Calculated properties

When CaLaRh5As2 [P4/mmm, tetragonal] is calculated with r2SCAN meta-GGA, the interband ε2 at 0.5 eV is 28, the interband ε2 at 0.75 eV is 34, the interband ε2 at 1 eV is 52, the interband ε2 at 1.25 eV is 39, the interband ε2 at 1.5 eV is 36 and the interband ε2 at 2 eV is 18.
We ran r2SCAN meta-GGA on Ba3WO6 [R-3, rhombohedral] and found that its elastic constant C11 is 129 GPa, its elastic constant C12 is 66.3 GPa, its elastic constant C13 is 71.5 GPa, its elastic constant C33 is 115 GPa, its elastic constant C44 is 17.2 GPa and its elastic constant C14 is -1.6 GPa.
When Ca4Ce3PuN8 [R-3m] is calculated with r2SCAN shifted to the HSE06 gap, the real part of the refractive index at 589 nm with the electric field perpendicular to c is 3.40 and the c-axis refractive index at 589 nm is 2.87.
We ran r2SCAN meta-GGA on TaNi5 [F-43m] (remark: metallic, and in good metals electrons carry most of the heat) and found that its B/G is 2.08, its longitudinal speed of sound is 5.94 km/s, its shear wave velocity is 3.21 km/s, its average sound velocity is 3.59 km/s, its TD is 472 K and its minimum lattice thermal conductivity κ_min is 1.3 W/(m·K).